formula; space group; case; functional; remark; result
Al₂Cu₂Se₃Te; C2, No. 5; silicon atom occupying an aluminum lattice site; r2SCAN with HSE06 band edges; -; "zero-phonon line for hole capture in charge state 0 1.57 eV; lattice relaxation energy for hole capture by the 0 charge state 0.43 eV; mean phonon energy of the q → q + 1 hole-capture transition with q = 0 21 meV; lower-bound Huang-Rhys factor for capture of a hole by the defect with charge 0 21.0; classical hole capture barrier (q = 0) 0.75 eV; emission maximum assuming radiative hole capture by a center of charge 0 1.14 eV"
rock-salt yttrium bismuthide; -; (100) surface plane, terminated by YBi over YBi; r2SCAN+rVV10; -; electron work function 4.00 eV
As₄In₂MgSn; I4̄2m, No. 121; indium-on-magnesium antisite defect; DD-RSH-CAM; -; "(+/0) thermodynamic transition level above the valence band edge 1.04 eV; donor ionization energy (+/0) 0.00 eV"
spinel ZIS; -; vacancy on the zinc sublattice, under the most favorable growth conditions for the defect; r2SCAN with HSE06 band edges; further charges may be stable; defect formation energy E^f for a mid-gap Fermi level 1.10 eV
Mg(TaₓBi₁₋ₓ)₂O₆ (x = 0.25); P4₂/mnm, No. 136; configurationally random alloy; r2SCAN; -; "mixing energy 12.3 meV per atom; enthalpic interaction parameter 0.295 eV per shared site; D_calc 7.81 g/cm3; excess volume over the linear Vegard interpolation between end members 0.1 %"
BiIn₂S₄; Imma, No. 74; (110) surface plane, terminated by a half layer of S over BiInS₂ and, on the other side, terminated by a half layer of S over In; r2SCAN+rVV10; -; "mean surface energy γ 0.35 J/m2; mean tensile surface stress τ (in-plane average) 0.7 N/m"
InMg₂Pd; P4/mmm, No. 123; (102) surface plane, terminated by Mg over PdIn; r2SCAN; -; surface energy σ 0.83 J/m2
S₇Sc₅; C2/m, No. 12; (001) surface plane, terminated by Sc over S; r2SCAN; -; electron work function 4.10 eV
Ag₂SeO₃ (silver selenite); P2₁/c, No. 14; fluorine atom occupying an oxygen lattice site, atomic position 4e: 0.31, 0.22, 0.81; DD-RSH-CAM; -; "(+/-) thermodynamic transition level above the valence band edge 3.29 eV; (+/-) thermodynamic transition level below the conduction band edge 1.31 eV"
InNi₂Pr; Pmma, No. 51; (100) surface plane, terminated by a half layer of Ni over PrNiIn; r2SCAN; -; Δz of surface Ni (positive away from the slab center) -0.45 Å
InTe3; Cmcm; -; r2SCAN+rVV10; -; "E_exf 24.8 meV/Å^2; exfoliation energy per atom 60 meV per atom; monolayer DOS at EF 0.26 per eV per atom; monolayer work function 4.86 eV; layer thickness between outermost atomic planes 9.40 Å"
BaMgO2; Cmcm; interstitial Ba; r2SCAN with HSE06 band edges; further charges may be stable; "unpaired electron count at charge +2 0.00; unpaired electron count at charge +1 1"
Ca₂NO₃P; Pnma, No. 62; (100) surface plane, terminated by O over Ca, from the bulk band edges; HSE06; -; ionization energy 4.55 eV
LaMg₄Rh; Pmma, No. 51; (100) surface plane, terminated by a half layer of Mg over Mg and LaMgRh; r2SCAN; -; electron work function 3.30 eV
Nb2Ru3Ge2; R3m; (10-11) surface, ending in Ge over Ru, Nb, Ru, Ge and Ru; r2SCAN; -; electron work function 4.32 eV
orthorhombic ZnSiN2; Pna21; Al on Si's site; HSE06; further charges may be stable; PL FWHM (300 K, electron capture, initial charge 0) 0.52 eV
bixbyite indium(III) oxide; Ia3̄, No. 206; zirconium atom occupying an indium lattice site neighboring a vacancy on the indium sublattice; HSE06; "Zr_In–v_In(+2) can rearrange into a lower defect; the host may rearrange around Zr_In–v_In(+2)"; net spin magnetic moment ms at defect charge +2 2 μB
AlN₂Sc; Pmc2₁, No. 26; (110) surface plane, terminated by AlN2Sc over AlN2Sc, from the bulk band edges; HSE06; -; CBM depth below vacuum 0.85 eV
BaCaSn₃; Cmce, No. 64; (001) surface plane, terminated by a half layer of Ba over BaSn; r2SCAN; -; Δz of surface Ba (positive away from the slab center) -0.50 Å
O₈Sr₆Ti; Fm3̄m, No. 225; lanthanum atom occupying a strontium lattice site; HSE06; further charges may be stable; "(+/0) thermodynamic transition level above the valence band edge 3.95 eV; donor ionization energy (+/0) 0.80 eV"
Ba7Bi3O2; I4/mmm; (101) surface, ending in BaO over Ba; r2SCAN+rVV10; -; electron work function 2.30 eV
La3BiO7; Cmcm; (011) surface, ending in 2 O over O and 2 O, from the bulk band edges; HSE06; -; ionization energy 6.72 eV
Bi₂CuKS₄; Cmc2₁, No. 36; (100) surface plane, terminated by a half layer of Bi2CuKS4 over Bi2CuKS4, from the bulk band edges; r2SCAN; -; CBM depth below vacuum 3.49 eV
Cu₃Ti₂; P4/nmm, No. 129; (101) surface plane, terminated by TiCu over TiCu and 2 Cu; r2SCAN; -; local magnetic moment of the topmost Ti atoms 1.19 μB
scandium aluminate perovskite; Pnma, No. 62; magnesium atom occupying a scandium lattice site; r2SCAN with HSE06 band edges; further charges may be stable; "ZPL position for electron capture by a center of charge 0 5.58 eV; structural relaxation energy after a defect of charge 0 captures an electron 1.41 eV; ⟨ħω⟩ (e⁻ capture, initial q = 0) 64 meV; Huang–Rhys factor (lower bound) for electron capture in the 0 charge state 22.0; classical barrier for electron capture by multiphonon emission at a center of charge 0 3.09 eV; PL band maximum ħω_max for radiative capture of a CBM electron in charge state 0 4.17 eV"
β-gallium(III) oxide; -; nitrogen atom occupying an oxygen lattice site neighboring a vacancy on the gallium sublattice; PBE0; "N_O–v_Ga(+1) can rearrange into a lower defect; N_O–v_Ga can rearrange into a lower defect; v_Ga(+1) can rearrange into a lower defect; the host may rearrange around v_Ga(+1); v_Ga can rearrange into a lower defect"; complex binding energy (> 0 is attractive) for N_{O}× + V_{Ga}• ⇌ (N_{O}-V_{Ga})• 4.56 eV
GaO; P41212; (110) surface, ending in O over GaO, from the bulk band edges; HSE06; -; ionization energy 6.50 eV
TiO₂ (titania); I4₁/amd, No. 141; ruthenium hopping between interstitial positions, anatase, q=+2; r2SCAN; -; 3D migration barrier 1.60 eV
Mg3HgS4; Pmn21; interstitial S; r2SCAN with HSE06 band edges; further charges may be stable; "zero-phonon line for hole capture in charge state -2 2.33 eV; lattice relaxation energy for hole capture by the -2 charge state 0.64 eV; mean phonon energy of the q → q + 1 hole-capture transition with q = -2 22 meV; lower-bound Huang-Rhys factor for capture of a hole by the defect with charge -2 28.6; classical hole capture barrier (q = -2) 1.10 eV; emission maximum assuming radiative hole capture by a center of charge -2 1.68 eV"
CaMgB14; Imma; (010) surface, ending in B over B and 3 B, from the bulk band edges; HSE06; -; ionization energy 5.08 eV
AgCdCuSe₄Sn; I4̄, No. 82; antimony atom occupying a tin lattice site; r2SCAN+rVV10 with HSE06 band edges; -; "unpaired electron count at charge +1 0.00; unpaired electron count at charge 0 1"
MgCuP; Pnma; O on P's site, in the growth that favours it most; r2SCAN with HSE06 band edges; -; defect formation energy E^f for a mid-gap Fermi level 3.05 eV